{"formula": "Si", "case": "Cd at a substitutional site (CdSi), charge 0, spin 1, about C3v symmetry, nucleus: Si with 4 Si at 2.36 Å, 5.84 Å from the atom with the most spin, mean of 6 alike", "xc": "PBEsol on HSE06 geometries", "remark": "the ground state is unsure", "∫(ρ↑ − ρ↓) dV over the atom's Voronoi cell [electrons]": 0.016}
{"formula": "gaseous Al(iPr)Cl", "case": "name: chloro(isopropyl)aluminium", "xc": "ωB97X-D3(BJ)", "Hirshfeld charge on Al [e]": 0.38, "Hirshfeld charge q(iPr) [e]": -0.14, "Hirshfeld charge on Cl [e]": -0.23, "Hirshfeld atomic spin population of aluminum": 0.74, "Hirshfeld spin population on the isopropyl ligand": 0.19, "Hirshfeld atomic spin population of chlorine": 0.07}
{"formula": "amorphous In-Ga-O with In:Ga = 1:1", "case": "O vacancy (charge +1; the missing O was bonded to 2 In and 1 Ga; nearest metals Ga at 2.0 Å, In at 2.1 Å, In at 2.2 Å, Ga at 3.7 Å and In at 3.7 Å)", "xc": "r2SCAN", "remark": "not checked against measurements; a learned potential made the glass; this form is never the stable one in HSE06", "overall ESR hyperfine broadening from In, Ga and H nuclei (standard deviation σ) [mT]": 116.8, "rms EPR linewidth ΔB_rms (whole pattern, In, Ga and H hyperfine structure, top-contributing nucleus left out) [mT]": 64.3, "spin-density participation ratio normalised to a cell of about 180 atoms": 0.071}
{"formula": "Ca-Hf co-doped wurtzite AlN with 25% Ca and 25% Hf on the cation sites", "case": "σ = 0, single SQS configuration, Al24Ca12Hf12N48", "xc": "HSE06", "longitudinal acoustic velocity along c (open circuit) [km s⁻¹]": 6.18}
{"formula": "hydroxylated α-Al2O3(0001) at 15.3 bridging OH per 100 Å² after adsorbing 2.9 HCl per 100 Å²", "case": "surface area of 1.37 nm² per cell", "xc": "r2SCAN+rVV10", "remark": "from a provisional projection", "mean H-O ICOHP (added H bonded to 1 Cl and 1 O) [eV]": -5.95, "mean H-O bond order ICOBI (added H bonded to 1 Cl and 1 O)": 0.48, "mean H-Cl ICOHP (added H bonded to 1 Cl and 1 O) [eV]": -3.71, "mean H-Cl bond order ICOBI (added H bonded to 1 Cl and 1 O)": 0.40}
{"formula": "isolated slab with 5 metal-atom layers built from bulk P42/nmc Hf0.5Zr0.5O2 in the (101) orientation", "case": "Miller indices referred to a 3.6 × 3.6 × 5.2 Å cell, alternating Hf and Zr planes, 2 O each replaced by 2 F per surface per 45 Å² cell", "xc": "one-shot HSE06 on r2SCAN+rVV10 orbitals and geometries", "remark": "not checked against measurements", "surface energy (mean of both faces, relative to the crystal and free HF and H2O at 0 K) [J/m^2]": -0.31, "relative energy (references: monoclinic P21/c bulk, free HF and free H2O, 0 K) [meV per cation]": 39.2, "bulk energy difference ΔE, parent phase minus monoclinic (P21/c) phase [meV per cation]": 125.9, "substitution energy per O replaced with 2 F, relative to the clean slab, with HF as reactant and H2O as by-product (negative if exothermic) [eV]": -2.094, "Δ(E_vac − E_VBM) relative to the bare film (bulk VBM, mean of the two faces) [eV]": 1.53}
{"formula": "amorphous Ta2O5 with 4.7 OH per nm²", "case": "bis(cyclopentadienyl)dimethylhafnium adsorbed, 1.27 nm² cell", "xc": "transition-state theory on r2SCAN+rVV10", "remark": "not checked against measurements; one patch of a glass that a learned potential made; the slab has a lower form", "Arrhenius parameter E_a of molecular desorption at 250 °C [eV]": 1.25, "log10 of the frequency factor for molecular desorption in s⁻¹ at 250 °C": 18.7, "log10[k_des,mol (s⁻¹)] at 150 °C": 3.7, "log10[k_des,mol (s⁻¹)] at 250 °C": 6.6, "log10[k_des,mol (s⁻¹)] at 350 °C": 8.5, "log10[k_des,mol (s⁻¹)] at 450 °C": 9.9}
{"formula": "F_S adjacent to V_S in the same S plane, free-standing 2H-MoS2 single layer", "xc": "r2SCAN+rVV10", "thermodynamically stable charge state with the Fermi level at mid-gap [e]": 0.00}